First-principles data

crystal  space group  case  functional  result
rock-salt cadmium selenide  -  As_Se, 1 out of 27  PET-OMat-S (machine-learned potential)  substitution energy E_sub 1.59 eV
BaTi2Nb2O6  P4/mmm, #123  -  r2SCAN  computed electronic gap between occupied and empty levels 0.000 eV
LFP (LiFePO4)  Cmcm, #63  neutral P_Li, 28-atom cell, chemical potentials of the pure elements  r2SCAN  E_form 7.55 eV
CaIn2Ge2(11-20) surface  P-3m1, #164  4.4 Å thin film  r2SCAN+D3(BJ)-ATM  E_vac − E_VBM 4.45 eV